Task: estimate the r2SCAN result for a (11-20)-oriented RbAlPH surface (space group P6_3mc, #186) (4.0 Å thick layer).
Answer: ionization energy 3.81 eV

Q: What does PBEsol give for the (100) surface of Pb3O4 (space group Pbam) (10.2 Å film)?
A: The electron affinity is 4.82 eV.

Q: What does GAM give for Ta2VCo3 (space group P6_3/mmc, #194)?
A: The volume is 13.2 Å³/atom.

Task: estimate the MS-PBEl result for Y2IrNi3 (space group R-3m, #166).
Answer: density of states within about 0.4 eV of the Fermi level 0.806 states/eV per atom

Q: What does PBEsol give for a (010) film of ScZrZn2 (about 14 Å thick ({110} on the underlying cubic axes), with Y for the outermost Sc)?
A: The work function is 3.64 eV.

Task: estimate the r2SCAN+SOC result for a neutral Ir-on-Si antisite in LaIr2GeSi (space group I4mm) (25-atom cell, from the pure elements) (remark: doubtful: it includes the strain energy of another functional's geometry).
Answer: formation energy 1.76 eV

Task: estimate the MACE-MPA-0 (machine-learned potential) result for an Al_{Ga} center (site 1 of 2) in ordered In0.75Ga0.25As (space group Cm, #8) (1/6 substitution).
Answer: substitution energy -0.23 eV

Q: What does rVV10 give for Se substituting for S (site 4 of 4) in TaSn3S8 (space group P-3m1) (1 in 24)?
A: The density of states within about 0.4 eV of the Fermi level is 0.223 states/eV per atom.

Task: estimate the r2SCAN result for MoRu2Ni2 (space group I4mm, #107).
Answer: density of states within about 0.4 eV of the Fermi level 1.191 states/eV per atom

Q: What does GAM give for VFe2Sn2Pb (space group Cmmm, #65)?
A: The net magnetic moment is 0.97 μB/atom.

Q: What does r2SCAN+SOC give for a (100)-oriented BaPtSi3 surface (space group I4mm, #107) (11.0 Å thick layer) (remark: doubtful: it includes the strain energy of another functional's geometry)?
A: The surface energy is 0.87 J/m2.

Task: estimate the r2SCAN result for a (100)-oriented NaLiSeO4 surface (space group I-4, #82) (13.2 Å thick layer).
Answer: surface energy 0.36 J/m2

Q: What does r2SCAN give for S substituting for P in Rb2K2HgP2 (space group R-3m) (1 in 8)?
A: The lattice constant a is 5.724 Å, the lattice constant c is 28.05 Å, the mean distance from the doped site to its nearest neighbour is 2.434 Å and the change in volume per atom is -0.409 %.

Task: estimate the r2SCAN result for MnTi2S4 (space group C2/m, #12) (remark: doubtful).
Answer: net magnetic moment 0.43 μB/atom

Q: What does r2SCAN+D3(BJ)-ATM+SOC give for Sc2Pd9Te (space group P4/mmm, #123)?
A: The density of states within about 0.4 eV of the Fermi level is 0.593 states/eV per atom.

Task: estimate the HSE06 result for an I_{Au}^0 center in Ba2AuO2I (space group R-3m, #166) (24 atoms/cell).
Answer: calculated widest gap near the Fermi level 3.417 eV and calculated gap between filled and empty levels 3.417 eV

Task: estimate the r2SCAN result for a B_{C} center (next to 5 Hf and 1 Mo) in Hf3MoC4 (space group P-1, #2) (1/16 substitution).
Answer: density of states within about 0.4 eV of the Fermi level 0.300 states/eV per atom

Q: What does r2SCAN give for a Zr_{Zn}^0 center in ZrCu2Zn (space group Fm-3m, #225) (32 atoms/cell)?
A: The density of states within about 0.4 eV of the Fermi level is 0.476 states/eV per atom.

Q: What does HSE06 give for a sheet of Zr2TiMoSe8 (space group C2/m) (2 layers)?
A: The work function is 5.42 eV.

Q: What does PBEsol give for a La_{Pu} center in MgCu2-type PuAl2 (1/16 substitution) (remark: doubtful: the moment doesn't fit the electron count, so bands are partly filled on this k-mesh)?
A: The net spin moment of the cell is 5.193 μB and the largest spin moment on one atom is 4.914 μB.

Q: What does HSE06 give for a (10-10)-oriented Mg2PdGa3 surface (space group P6_3/mmc, #194) (9.0 Å thick layer)?
A: The calculated band gap is 0.00 eV.

Q: What does r2SCAN give for a V_{Ga}^0 center (next to 2 As and 2 Sb) in Ga4PAs2Sb (space group Amm2, #38) (32 atoms/cell)?
A: The mean outward shift of the defect site's first shell of neighbours is -0.323 Å and the largest shift of a host atom is 0.468 Å.

Task: estimate the PBEsol result for a (0001)-oriented Cu2Ni3Ge2 surface (space group R-3m, #166) (12.3 Å thick layer).
Answer: work function 4.26 eV

Q: What does r2SCAN give for the (10-10) surface of Ba2PdSn6 (space group P-3m1) (5.9 Å film)?
A: The work function is 3.18 eV.

Task: estimate the PBEsol result for CuZn8 (space group I4/mmm, #139).
Answer: density of states within about 0.4 eV of the Fermi level 0.312 states/eV per atom

Q: What does GW (G0W0 from r2SCAN) give for SiGe (space group Fmmm)?
A: The calculated band gap is 0.54 eV.
Experiment gives Si0.5Ge0.5 (alloy, amorphous) an optical gap of 1.43 eV (film, hydrogenated a-Si,Ge:H, about 50 at.% Ge, magnetron sputtered, Tauc plot).

Task: estimate the MS0 result for a (110)-oriented ZrWO4 surface (space group I4_1/amd, #141) (5.2 Å thick layer).
Answer: density of states within about 0.2 eV of the Fermi level 0.216 states/eV per atom

Task: estimate the GW (G0W0 from r2SCAN) result for an O_{i}^0 center in Sc6InN7 (space group R-3, #148) (28 atoms/cell).
Answer: calculated widest gap near the Fermi level 2.154 eV and calculated gap between filled and empty levels 2.154 eV

Task: estimate the r2SCAN+SOC result for InGaAl3P5 (space group Imm2, #44) (remark: doubtful: it includes the strain energy of another functional's geometry).
Answer: formation energy -0.62 eV/atom

Task: estimate the PBEsol result for a V_{Mg}^0 center (next to 10 Mg and 2 Nb) in Mg14NbBi (space group P-6m2, #187) (48 atoms/cell).
Answer: density of states within about 0.4 eV of the Fermi level 0.506 states/eV per atom

Q: What does PBEsol give for a (101) thin film of NbIr (≈9 Å thick, Nb → V substitution at the outermost Nb sites)?
A: The mean distance to the nearest neighbour is 2.594 Å, the height between the outermost atoms is 6.590 Å and the distance from a replaced site to the nearest atom of the rest of the film is 2.547 Å.

Task: estimate the HSE06 result for Ba3SrRh2H10 (space group Pmm2, #25).
Answer: energy of mixing from Sr2RhH5 and Ba2RhH5 in the I4mm structure 6.932 meV/atom